Formula	Case	Theory	Remark	Isotropic ⁶⁷Zn hyperfine coupling constant [MHz]	Smallest-magnitude principal value of the ⁶⁷Zn hyperfine tensor [MHz]	Intermediate-magnitude principal value of the ⁶⁷Zn hyperfine tensor [MHz]	⁶⁷Zn HFC tensor principal value of greatest magnitude [MHz]
amorphous InGaZnO4 of low density (5.24 g/cm³)	Zn atom (neighbours O at 1.91, 1.98 and 2.06 Å; nearest metal Ga at 2.83 Å; 2.35 Å from the defect) at an O vacancy holding one H (charge 0; as H on metal; the missing O was bonded to 2 In and 2 Zn; nearest metals In at 2.1 Å, Zn at 2.4 Å, In at 2.4 Å, Zn at 2.6 Å and Ga at 4.1 Å)	HSE06 on r2SCAN geometries	not checked against measurements; a learned potential made the glass; the isotropic part lacks core polarization; this form is never the stable one in HSE06	70.1	62.8	66.4	81.1